Within rev-vdW-DF2, the elementary step CH2C(CH)CH2O* + * → CH2C(C)CH2O* + H* on Ru(10-15) is found to have a C-H distance in the transition state (breaking bond) of 1.44 Å, a magnitude of the transition state's imaginary frequency (rigid slab) of 566 cm-1, a net Bader charge on the adsorbate in the transition state of -1.14 e and a zero-point correction to the forward barrier of -0.11 eV.
Within rev-vdW-DF2, the reaction CH3CNHCH3* → CH3CNHCH2* + H* on Ir(111) is found to have a C-H distance in the transition state (breaking bond) of 1.42 Å, a magnitude of the transition state's imaginary frequency (rigid slab) of 780 cm-1, a net Bader charge on the adsorbate in the transition state of 0.21 e and a zero-point correction to the forward barrier of -0.16 eV.
Within rev-vdW-DF2, the elementary step CH3CH2CH2CH* + * → CH3CH2CH2C* + H* on Co(0001) is found to have a C-H distance in the transition state (breaking bond) of 1.50 Å, a magnitude of the transition state's imaginary frequency (rigid slab) of 615 cm-1, a net Bader charge on the adsorbate in the transition state of -0.42 e and a zero-point correction to the forward barrier of -0.09 eV.
Within rev-vdW-DF2, the reaction CH3CH2CH* → CH3CH2C* + H* on Ni/Si-terminated NiSi(111) is found to have a C-H distance in the transition state (breaking bond) of 1.76 Å, a magnitude of the transition state's imaginary frequency (rigid slab) of 1047 cm-1, a net Bader charge on the adsorbate in the transition state of -1.70 e and a zero-point correction to the forward barrier of -0.17 eV.
the reaction Ti(N(CH3)2)3(Cp)* → Ti(cyclo[CCHCHCHCH])(N(CH3)2)3* + H* on N/Ti-terminated TiN(100) was studied in rev-vdW-DF2, where its C-H distance in the transition state (breaking bond) equals 1.41 Å, its magnitude of the transition state's imaginary frequency (rigid slab) equals 1105 cm-1, its net Bader charge on the adsorbate in the transition state equals -0.48 e and its zero-point correction to the forward barrier equals -0.15 eV.
the bond scission step CH4* → CH3* + H* on the Al/Ni-terminated (110) facet of NiAl decorated with Al adatoms at 12.8 nm⁻² (A = 0.94 nm²) was studied in rev-vdW-DF2, where its C-H distance in the transition state (breaking bond) equals 1.53 Å, its magnitude of the transition state's imaginary frequency (rigid slab) equals 1319 cm-1, its net Bader charge on the adsorbate in the transition state equals -0.91 e and its zero-point correction to the forward barrier equals -0.14 eV.
Within rev-vdW-DF2, the elementary step CH2CHC* + * → CHCHC* + H* on Rh(111) is found to have a C-H distance in the transition state (breaking bond) of 1.58 Å, a magnitude of the transition state's imaginary frequency (rigid slab) of 791 cm-1, a net Bader charge on the adsorbate in the transition state of -0.41 e and a zero-point correction to the forward barrier of -0.14 eV.
the reaction Ni(tmeda)* → Ni(CH3N(CH3)CH2CHN(CH3)CH3)* + H* on Ni-terminated δ-Ni2Si(100) (axes b < a < c) (tmeda: tetramethylethylenediamine) was studied in rev-vdW-DF2 (remark: the barrier may be too low, as DFT didn't follow the whole path), where its C-H distance in the transition state (breaking bond) equals 1.58 Å, its magnitude of the transition state's imaginary frequency (rigid slab) equals 159 cm-1, its net Bader charge on the adsorbate in the transition state equals 0.27 e and its zero-point correction to the forward barrier equals -0.20 eV.
Within rev-vdW-DF2, the elementary step HCOOH* + * → COOH* + H* on Mo(110) is found to have a C-H distance in the transition state (breaking bond) of 1.40 Å, a magnitude of the transition state's imaginary frequency (rigid slab) of 483 cm-1, a net Bader charge on the adsorbate in the transition state of -0.96 e and a zero-point correction to the forward barrier of -0.14 eV.
Within rev-vdW-DF2, the reaction cyclo[CCCH2CHCHCHCHCH2]* → cyclo[CCCH2CHCHCHCHCH]* + H* on Al/Ir-terminated IrAl(110) is found to have a C-H distance in the transition state (breaking bond) of 1.53 Å, a magnitude of the transition state's imaginary frequency (rigid slab) of 864 cm-1, a net Bader charge on the adsorbate in the transition state of -1.20 e and a zero-point correction to the forward barrier of -0.19 eV.
the elementary step CH2C(C)OH* + * → CHC(C)OH* + H* on Cu(111) was studied in rev-vdW-DF2, where its C-H distance in the transition state (breaking bond) equals 1.84 Å, its magnitude of the transition state's imaginary frequency (rigid slab) equals 1003 cm-1, its net Bader charge on the adsorbate in the transition state equals -0.87 e and its zero-point correction to the forward barrier equals -0.18 eV.
Within rev-vdW-DF2, the reaction CH3NC(CH3)NCH* → CH3NC(CH3)NC* + H* on Al/Rh-terminated RhAl(110) is found to have a C-H distance in the transition state (breaking bond) of 1.47 Å, a magnitude of the transition state's imaginary frequency (rigid slab) of 583 cm-1, a net Bader charge on the adsorbate in the transition state of -0.83 e and a zero-point correction to the forward barrier of -0.15 eV.
the reaction CH3N(CH2)CH3* → CH3N(CH2)CH2* + H* on Al-terminated RuAl(100) was studied in rev-vdW-DF2, where its C-H distance in the transition state (breaking bond) equals 1.47 Å, its magnitude of the transition state's imaginary frequency (rigid slab) equals 1356 cm-1, its net Bader charge on the adsorbate in the transition state equals -1.41 e and its zero-point correction to the forward barrier equals -0.17 eV.
the reaction (EtCp)* → cyclo[C(CHCH3)CHCHCHCH]* + H* on Al/Co-terminated CoAl(110) was studied in rev-vdW-DF2, where its C-H distance in the transition state (breaking bond) equals 1.46 Å, its magnitude of the transition state's imaginary frequency (rigid slab) equals 680 cm-1, its net Bader charge on the adsorbate in the transition state equals -0.86 e and its zero-point correction to the forward barrier equals -0.17 eV.
Within rev-vdW-DF2, the reaction Cu(P(CH3)3)(acac)* → Cu(CH3C(O)CHC(CH2)O)(P(CH3)3)* + H* on Al-terminated θ-CuAl2(001) (acac: acetylacetonate) (remark: a reactant or product has no intact minimum) is found to have a C-H distance in the transition state (breaking bond) of 1.70 Å, a magnitude of the transition state's imaginary frequency (rigid slab) of 1186 cm-1, a net Bader charge on the adsorbate in the transition state of -3.71 e and a zero-point correction to the forward barrier of -0.22 eV.
the reaction CH2C(CH)CH* → CHC(CH)CH* + H* on Si-terminated hexagonal MoSi2(10-11) was studied in rev-vdW-DF2 (remark: a much lower path may exist), where its C-H distance in the transition state (breaking bond) equals 1.38 Å, its magnitude of the transition state's imaginary frequency (rigid slab) equals 556 cm-1, its net Bader charge on the adsorbate in the transition state equals -2.65 e and its zero-point correction to the forward barrier equals -0.15 eV.
cyclo[CH2CHCHCHCHCH](ad) → C6H6(ad) + H(ad) on tungsten (110) was studied in rev-vdW-DF2, where its C-H distance in the transition state (breaking bond) equals 1.42 Å, its magnitude of the transition state's imaginary frequency (rigid slab) equals 839 cm-1, its net Bader charge on the adsorbate in the transition state equals -1.14 e and its zero-point correction to the forward barrier equals -0.10 eV.
Within rev-vdW-DF2, the formation of cyclo[CCHCHCHCH]* and H* from a chemisorbed Cp ligand on Ni(111) is found to have a C-H distance in the transition state (breaking bond) of 1.89 Å, a magnitude of the transition state's imaginary frequency (rigid slab) of 722 cm-1, a net Bader charge on the adsorbate in the transition state of -0.47 e and a zero-point correction to the forward barrier of -0.18 eV.
Within rev-vdW-DF2, C2H5* → CH3CH* + H* on the Al-terminated Al3Ta(110) surface is found to have a C-H distance in the transition state (breaking bond) of 1.68 Å, a magnitude of the transition state's imaginary frequency (rigid slab) of 802 cm-1, a net Bader charge on the adsorbate in the transition state of -1.59 e and a zero-point correction to the forward barrier of -0.17 eV.
Within rev-vdW-DF2, the reaction CH3NH* → CH2NH* + H* on Si-terminated C54-TiSi2(111) is found to have a C-H distance in the transition state (breaking bond) of 1.81 Å, a magnitude of the transition state's imaginary frequency (rigid slab) of 672 cm-1, a net Bader charge on the adsorbate in the transition state of -1.16 e and a zero-point correction to the forward barrier of -0.17 eV.